With PBEsol, we obtain for TiFeO3 [Cmcm] a calculated density of 5.298 g/cm³, a mean nearest-neighbour distance of 1.991 Å, a length of lattice vector a of 2.851 Å, a cell length b of 9.326 Å, a c-axis length of 7.153 Å and a shortest interatomic distance involving Fe of 2.083 Å. Measurements on TiFeO3 (ilmenite, R-3) find a density of 4.7 g/cm³ (from specific gravity).

With r2SCAN, we obtain for hexagonal close-packed platinum a calculated density of 21.03 g/cm³, a mean nearest-neighbour distance of 2.734 Å, a length of lattice vector a of 2.734 Å, a c-axis length of 4.760 Å and a shortest interatomic distance involving Pt of 2.734 Å. As measured, Pt (Fm-3m) has a density of 21.45 g/cm³ (pure).

With PBEsol, we obtain for SnSi$_{5}$ [Imm2] a calculated density of 3.249 g/cm³, a mean nearest-neighbour distance of 2.384 Å, a length of lattice vector a of 3.961 Å, a cell length b of 11.89 Å, a c-axis length of 5.626 Å and a mean distance d$_{avg}$ of the 4 nearest atoms from the Sn site of 2.570 Å.

With r2SCAN, we obtain for Ta$_{2}$AgCu$_{3}$ [P3m1] a calculated density of 12.12 g/cm³, a mean nearest-neighbour distance of 2.682 Å, a length of lattice vector a of 2.782 Å, a c-axis length of 13.49 Å and a mean distance d$_{avg}$ of the 12 nearest atoms from the Ta site of 2.809 Å.

With PBEsol, we obtain for Mg2ZrGeN4 [Cm] a calculated density of 3.662 g/cm³, a mean nearest-neighbour distance of 1.913 Å, a length of lattice vector a of 9.472 Å, a cell length b of 5.697 Å, a c-axis length of 5.470 Å and a cell angle beta (conventional cell) of 124.4 degrees.

With PBE+D3(BJ), we obtain for WReS$_{2}$Se$_{2}$ [P$\bar{6}$m2] a calculated density of 8.738 g/cm³, a mean nearest-neighbour distance of 2.463 Å, a length of lattice vector a of 3.265 Å, a c-axis length of 12.19 Å and a mean distance d$_{avg}$ of the 6 nearest atoms from the W site of 2.534 Å.

With PBE, we obtain for CsCl-type LaMg ((110)-plane biaxial strain: +0.5%) a calculated density of 4.313 g/cm³, a mean nearest-neighbour distance of 3.435 Å, a distance from magnesium to the closest atom in its first coordination shell of 3.435 Å, a first-shell Mg bond distance (max.) of 3.451 Å and a strain perpendicular to the (110) plane of -0.223 %.

Calculations on CaOs$_{4}$Sb$_{12}$ skutterudite with PBE yield a calculated density of 8.947 g/cm³, a mean nearest-neighbour distance of 2.707 Å, a length of lattice vector a of 9.434 Å and a mean distance d$_{avg}$ of the 12 nearest atoms from the Ca site of 3.529 Å.